{"compound": "monoclinic AlIn₄PAs₄", "space_group": "Cm", "system": "ε_biax = -1% in the (010) plane", "method": "GGA-PBEsol", "cell volume per atom [Å^3/atom]": 26.1}
{"compound": "PbHgSeTe", "space_group": "Pmm2", "method": "PBEsol+D3(BJ)", "cell volume per atom [Å^3/atom]": 36.2}